First-principles data

| compound | case | functional | remark | vibrational frequency in the harmonic approximation [cm^-1] | harmonic frequency with H replaced by D [cm^-1] |
|---|---|---|---|---|---|
| Q³ α-cristobalite SiO2(101) surface (4.9 SiOH nm⁻²) | band of the O-H stretch of weakly hydrogen-bonded OH bonded to Al and Si (one mode per cell) at the reacting site before the step Al-O-H* + Hf(NMe2)4 → Al-O-Hf(NMe2)3* + HNMe2 (earlier: AlMe3 monomer binds at O-H and loses Me as CH4, then H2O replaces the grafted group's Me with OH, releasing CH4 (twice)), 1.6 nm² supercell | r2SCAN+rVV10 | such values missed their lab check in r2SCAN+rVV10 | 3592 | 2615 |